DFT results

According to vdW-DF2, SnTiZn₂O₆ in R3 (+1% uniaxial deformation along [0001]) has a mean electron mass of 1.26 m_e.
At the rev-vdW-DF2 level, Sn₃GeO₄ in C2/m (under an applied pressure of 6 GPa) shows a theoretical band gap of 1.33 eV.